Simulation summary

r2SCAN+rVV10 gives C14H8Cl2N2O4 [P-1] an electron density of states mass of 13 m_e, an effective density of conduction states at 300 K of 1.2e+21 per cm³, a distance to the next conduction band of 0.05 eV, a hole mass of 4.8 m_e, a hole density of states mass of 5.8 m_e and an effective density of valence states at 300 K of 3.5e+20 per cm³. r2SCAN+rVV10 gives Rb2TmYSe4 [P2/m] an electron density of states mass of 1.1 m_e, an effective density of conduction states at 300 K of 3e+19 per cm³, a distance to the next conduction band of 0.01 eV, a hole mass of 0.71 m_e, a hole density of states mass of 1.4 m_e and an effective density of valence states at 300 K of 4.4e+19 per cm³. r2SCAN predicts that Ga2SeS2 [Cc] has an electron density of states mass of 0.26 m_e, an effective density of conduction states at 300 K of 3.4e+18 per cm³, a distance to the next conduction band of 0.40 eV, a hole mass of 1.4 m_e, a hole density of states mass of 2.7 m_e and an effective density of valence states at 300 K of 1.1e+20 per cm³. r2SCAN+U predicts that ZnMnSnF6 [P-31c] has an electron density of states mass of 0.38 m_e, an effective density of conduction states at 300 K of 5.8e+18 per cm³, a distance to the next conduction band of its spin of 1.28 eV, a distance to the conduction bottom of the other spin of 0.21 eV, a hole mass of 1.7 m_e and a hole density of states mass of 1.7 m_e. r2SCAN+rVV10 gives C17H17FO2 [P-1] an electron density of states mass of 8.8 m_e, an effective density of conduction states at 300 K of 6.5e+20 per cm³, a distance to the next conduction band of 0.09 eV, a hole mass of 5.6 m_e, a hole density of states mass of 7.7 m_e and an effective density of valence states at 300 K of 5.4e+20 per cm³. r2SCAN predicts that Sr2(CN2)Br2 [C2/m] has an electron density of states mass of 0.44 m_e, an effective density of conduction states at 300 K of 7.4e+18 per cm³, a distance to the next conduction band of 0.65 eV, a hole mass of 2.0 m_e, a hole density of states mass of 2.8 m_e and an effective density of valence states at 300 K of 1.1e+20 per cm³. r2SCAN+rVV10 predicts that MgCl2·12H2O [P2_1/c] has an electron density of states mass of 0.54 m_e, an effective density of conduction states at 300 K of 9.9e+18 per cm³, a distance to the next conduction band of 0.59 eV, a hole mass of 37 m_e, a hole density of states mass of 17 m_e and an effective density of valence states at 300 K of 1.7e+21 per cm³. r2SCAN+rVV10 gives Ag2P2O5F2 [C2/c] an electron density of states mass of 0.49 m_e, an effective density of conduction states at 300 K of 8.7e+18 per cm³, a distance to the next conduction band of 3.02 eV, a hole mass of 5.4 m_e, a hole density of states mass of 7.2 m_e and an effective density of valence states at 300 K of 4.8e+20 per cm³.